Computed values

At the r²SCAN level, NbSn2 (#70) shows a shear modulus μ of 49 GPa and a Young's modulus (Y) of 128 GPa.
At the r²SCAN level, the (101) surface of Ag2Co2Te5Se (Pmmn) shows a work function Φ of 4.8 eV.